| Crystal | Case | Method | Remark | C_Q(¹¹⁵In) [MHz] | Electric field gradient asymmetry parameter |
|---|---|---|---|---|---|
| amorphous InGaO_x (In/Ga = 2/1) | In atom (with a share of the trapped electrons; neighbours O at 2.09, 2.15, 2.21 and 2.22 Å; nearest metal Ga at 2.62 Å; 3.38 Å from the defect) at an O vacancy holding one H (charge -1; as H on metal; the missing O was bonded to 2 In and 1 Ga; nearest metals In at 1.9 Å, In at 2.0 Å, Ga at 2.8 Å, In at 3.4 Å and In at 3.4 Å) | LAK on r²SCAN geometries | such values missed their lab check, which had only other elements; a learned potential made the glass; it may ionize in a larger cell; metals trap two of the electrons, and in HSE06 such forms are almost never as stable as charge +1; includes a lasting rearrangement of the glass; the sign means little, as η is near 1 | 221 | 0.98 |